{"formula": "MgTiAuCu", "sg": "F4̄3m, #216", "case": "at the lattice parameters of MgTiAuAg", "xc": "r2SCAN", "mean distance to the nearest neighbour [Å]": 2.813, "mean distance from the Cu site to its 8 nearest neighbours [Å]": 2.813}
{"formula": "HfGeO₄", "sg": "Pmmm, #47", "xc": "PBEsol", "electron effective mass [electron masses]": 0.27}
{"formula": "Sr₂TiO₃F₂", "sg": "P4/nmm, #129", "xc": "SevenNet-l3i5 (machine-learned potential)", "formation energy [eV per atom]": -3.40}
{"formula": "MgAcGeBr", "sg": "R-3m", "case": "at 1 GPa", "xc": "DD-PBE0", "calculated smallest direct gap [eV]": 1.571}
{"formula": "MoAu₆Al", "sg": "P4/mmm, #123", "xc": "LDA", "remark": "not the ground state", "magnetic moment [μB per atom]": 0.11}
{"formula": "ScBrI₂", "sg": "Cm, #8", "xc": "RS-DDH", "calculated smallest direct gap [eV]": 4.766}
{"formula": "Rb₂LiAlH₆", "sg": "P3̄m1, #164", "xc": "HSE06", "calculated band gap [eV]": 3.57}
{"formula": "WAl₃", "sg": "Pmm2, #25", "xc": "MACE-MPA-0 (machine-learned potential)", "formation energy [eV per atom]": -0.07}
{"formula": "ordered GaP₀.₅Sb₀.₅", "sg": "Pmn2₁, #31", "xc": "B1WC", "calculated smallest direct gap [eV]": 0.725}
{"formula": "LaBiInS₄Cl", "sg": "Cm, #8", "xc": "PBEsol", "static dielectric constant": 30.1}
{"formula": "Zn₂Si₂SbAs₃", "sg": "C2, #5", "xc": "r2SCAN", "electron effective mass [electron masses]": 0.13}
{"formula": "GdLiO2", "sg": "R-3m", "xc": "HSE12s", "electron effective mass [electron masses]": 0.50}